crystal  space group  system  functional  remark  result
zinc-blende silicon carbide  -  V_Si center, total magnetic moment 2 μB for q = 0 and 3 μB for q = -1, metastable configuration at q = 0  HSE06 + one-dimensional multiphonon theory  may be a broken-symmetry spin state; other routes probably dominate; such values missed their lab check badly, and real capture can be far faster  hole capture cross section by direct multiphonon emission at 300 K for the defect in charge state -1 2.1e-20 cm²; hole capture cross section by direct multiphonon emission at 150 K for the defect in charge state -1 2.3e-20 cm²; hole capture cross section by direct multiphonon emission at 450 K for the defect in charge state -1 3.5e-20 cm²; nonradiative hole capture coefficient at 300 K, direct multiphonon emission, for a centre initially in charge state -1 1.9e-13 cm³/s; activation energy of the hole capture cross section near 300 K for charge state -1 0.02 eV
diamond cubic silicon  -  Bᵢ center, N↑ − N↓ equivalent to 0 μB at q = +1 and 1 μB at q = 0  DD-r2SCAN + one-dimensional multiphonon theory with HSE06 coupling  one charge is never the lowest (negative U); the carrier changes its orbital on the way; such values missed their lab check badly, and real capture can be far faster  hole capture cross section by direct multiphonon emission at 300 K for the defect in charge state 0 2.9e-16 cm²
Si2N2O  Cmc21  vacancy of O, net spin 0 μB at charge +2 and 1 μB at charge +1  DD-r2SCAN + one-dimensional multiphonon theory with HSE06 coupling  one charge is never the lowest (negative U); from an extrapolated curve; other routes probably dominate; such values missed their lab check badly, and real capture can be far faster  direct multiphonon-emission cross section for conduction-band electron capture at 300 K, q = +2 2.6e-24 cm²
monoclinic hafnia  P2₁/c, monoclinic  Os_Hf center, N↑ − N↓ equivalent to 2 μB at q = 0 and 1 μB at q = -1  HISS + one-dimensional multiphonon theory with HSE06 coupling  such values missed their lab check badly, and real capture can be far faster  direct multiphonon-emission cross section for conduction-band electron capture at 300 K, q = 0 5e-21 cm²
beta-silicon nitride  P6₃/m, hexagonal  Pb_Si center, N↑ − N↓ equivalent to 0 μB at q = 0 and 1 μB at q = -1  HSE06 + one-dimensional multiphonon theory  one charge is never the lowest (negative U); such values missed their lab check badly, and real capture can be far faster  direct multiphonon-emission cross section for conduction-band electron capture at 300 K, q = 0 5.7e-18 cm²; direct multiphonon-emission cross section for conduction-band electron capture at 150 K, q = 0 5.5e-18 cm²; direct multiphonon-emission cross section for conduction-band electron capture at 450 K, q = 0 7.4e-18 cm²; direct multiphonon rate coefficient for electron capture at T = 300 K into the defect with initial charge q = 0 7.9e-11 cm³/s; Ea of the electron capture cross section around 300 K, defect initially in charge state 0 0.01 eV
zinc-blende gallium arsenide  -  Hf_Ga center, N↑ − N↓ equivalent to 0 μB at q = +1 and 1 μB at q = 0  HSE06 + one-dimensional multiphonon theory  other routes probably dominate; such values missed their lab check badly, and real capture can be far faster  direct multiphonon-emission cross section for conduction-band electron capture at 300 K, q = +1 3.4e-20 cm²; direct multiphonon-emission cross section for conduction-band electron capture at 150 K, q = +1 8.6e-20 cm²; direct multiphonon-emission cross section for conduction-band electron capture at 450 K, q = +1 2e-20 cm²; direct multiphonon rate coefficient for electron capture at T = 300 K into the defect with initial charge q = +1 1.6e-12 cm³/s; Ea of the electron capture cross section around 300 K, defect initially in charge state +1 -0.03 eV
alpha-quartz silica  P3₂21, trigonal  C_O center, N↑ − N↓ equivalent to 2 μB at q = 0 and 1 μB at q = -1  DD-r2SCAN + one-dimensional multiphonon theory with HSE06 coupling  from an extrapolated curve; depends on where the coupling is taken; such values missed their lab check badly, and real capture can be far faster  direct multiphonon-emission cross section for conduction-band electron capture at 300 K, q = 0 1.9e-22 cm²
hexagonal gallium nitride  -  Rh_Ga center, N↑ − N↓ equivalent to 2 μB at q = 0 and 3 μB at q = -1  HSE06 + one-dimensional multiphonon theory  such values missed their lab check badly, and real capture can be far faster  direct multiphonon-emission cross section for conduction-band electron capture at 300 K, q = 0 5e-17 cm²; direct multiphonon-emission cross section for conduction-band electron capture at 150 K, q = 0 4.6e-17 cm²; direct multiphonon-emission cross section for conduction-band electron capture at 450 K, q = 0 6.2e-17 cm²; direct multiphonon rate coefficient for electron capture at T = 300 K into the defect with initial charge q = 0 1.3e-09 cm³/s; Ea of the electron capture cross section around 300 K, defect initially in charge state 0 0.01 eV
alpha-germanium  -  (V_Ge + C_Ge) complex, N↑ − N↓ equivalent to 1 μB at q = -1 and 2 μB at q = -2  HISS + one-dimensional multiphonon theory with HSE06 coupling  the spin is unsure; from an extrapolated curve; other routes probably dominate; such values missed their lab check badly, and real capture can be far faster  direct multiphonon-emission cross section for conduction-band electron capture at 300 K, q = -1 3.1e-19 cm²
monoclinic zirconium dioxide  -  Os_Zr center, total magnetic moment 0 μB for q = -2 and 1 μB for q = -3, metastable configuration at q = -2  r2SCAN + one-dimensional multiphonon theory with HSE06 coupling  a lower electronic state was found; one charge is never the lowest (negative U); such values missed their lab check badly, and real capture can be far faster  direct multiphonon-emission cross section for conduction-band electron capture at 300 K, q = -2 1.6e-19 cm²
InGaZnO4  P2/m  N on O's site next to a vacancy of O, with its cations ordered, on the O site with 2 Ga + 2 Zn neighbours at a mean 1.99 Å and the O site with 2 Ga + 2 Zn neighbours at a mean 2.03 Å, net spin 1 μB at charge 0 and 0 μB at charge -1  HSE06 + one-dimensional multiphonon theory  one charge is never the lowest (negative U); from an extrapolated curve; other routes probably dominate; such values missed their lab check badly, and real capture can be far faster  hole capture cross section by direct multiphonon emission at 300 K for the defect in charge state -1 1e-22 cm²; hole capture cross section by direct multiphonon emission at 150 K for the defect in charge state -1 3.3e-24 cm²; hole capture cross section by direct multiphonon emission at 450 K for the defect in charge state -1 2.3e-21 cm²; nonradiative hole capture coefficient at 300 K, direct multiphonon emission, for a centre initially in charge state -1 8.2e-16 cm³/s; activation energy of the hole capture cross section near 300 K for charge state -1 0.18 eV
beta-gallium(III) oxide  -  Ni_Ga center, on Ga bonded to 6 O at 2.00 Å on average, magnetization 0 μB per cell at charge +1 and 1 μB per cell at charge 0  r2SCAN + one-dimensional multiphonon theory with HSE06 coupling  the host also self-traps holes; such values missed their lab check badly, and real capture can be far faster  hole capture cross section by direct multiphonon emission at 300 K for the defect in charge state 0 1e-15 cm²
α-aluminum oxide  -  Hᵢ center, N↑ − N↓ equivalent to 0 μB at q = +1 and 1 μB at q = 0  HSE06 + one-dimensional multiphonon theory  one charge is never the lowest (negative U); one vibration describes it poorly; from an extrapolated curve; other routes probably dominate; such values missed their lab check badly, and real capture can be far faster  direct multiphonon-emission cross section for conduction-band electron capture at 300 K, q = +1 1.4e-18 cm²; direct multiphonon-emission cross section for conduction-band electron capture at 150 K, q = +1 2.3e-18 cm²; direct multiphonon-emission cross section for conduction-band electron capture at 450 K, q = +1 2.7e-18 cm²; direct multiphonon rate coefficient for electron capture at T = 300 K into the defect with initial charge q = +1 2.7e-11 cm³/s; Ea of the electron capture cross section around 300 K, defect initially in charge state +1 0.01 eV
monoclinic HZO  Pc, monoclinic  Ga_Hf center, N↑ − N↓ equivalent to 1 μB at q = 0 and 0 μB at q = -1  HSE06 + one-dimensional multiphonon theory  the same atoms are lower as another defect; the host also self-traps holes; from an extrapolated curve; near or past the s-wave limit, so it only shows fast capture; such values missed their lab check badly, and real capture can be far faster  hole capture cross section by direct multiphonon emission at 300 K for the defect in charge state -1 1.5e-13 cm²; hole capture cross section by direct multiphonon emission at 150 K for the defect in charge state -1 2.9e-13 cm²; hole capture cross section by direct multiphonon emission at 450 K for the defect in charge state -1 1e-13 cm²; nonradiative hole capture coefficient at 300 K, direct multiphonon emission, for a centre initially in charge state -1 1.1e-06 cm³/s; activation energy of the hole capture cross section near 300 K for charge state -1 -0.03 eV
bixbyite indium(III) oxide  -  Bi_In center, 6-fold O-coordinated In site, mean distance 2.19 Å, total magnetic moment 0 μB for q = +2 and 1 μB for q = +1, metastable configuration for q = +2  HSE06 + one-dimensional multiphonon theory  from an extrapolated curve; near or past the s-wave limit, so it only shows fast capture; such values missed their lab check badly, and real capture can be far faster  direct multiphonon-emission cross section for conduction-band electron capture at 300 K, q = +2 5.9e-12 cm²; direct multiphonon-emission cross section for conduction-band electron capture at 150 K, q = +2 1.3e-11 cm²; direct multiphonon-emission cross section for conduction-band electron capture at 450 K, q = +2 3.6e-12 cm²; direct multiphonon rate coefficient for electron capture at T = 300 K into the defect with initial charge q = +2 0.00015 cm³/s; Ea of the electron capture cross section around 300 K, defect initially in charge state +2 -0.03 eV
cubic yttria  Ia3̄, cubic  V_O center, N↑ − N↓ equivalent to 1 μB at q = +1 and 0 μB at q = 0  DD-r2SCAN + one-dimensional multiphonon theory with HSE06 coupling  other routes probably dominate; such values missed their lab check badly, and real capture can be far faster  direct multiphonon-emission cross section for conduction-band electron capture at 300 K, q = +1 1.1e-16 cm²